Calculated properties

r2SCAN+rVV10 run on ZnEt2 adsorbed on GaN(0001), with three F for every four top Ga atoms, coverage 0.95 per nm², intact (remark: the slab has an unscreened polarization field; at best metastable, as a reacted form is lower in r2SCAN+rVV10; a bond of the surface opens) finished: shortest bond from adsorbate Zn to surface Ga = 2.54 angstrom, shortest bond from adsorbate C to surface Ga = 2.18 angstrom, largest change in Zn–C bond distance upon adsorption = 0.125 angstrom, maximum change in C–C bond length upon adsorption = 0.033 angstrom, largest change in C–H bond distance upon adsorption = 0.023 angstrom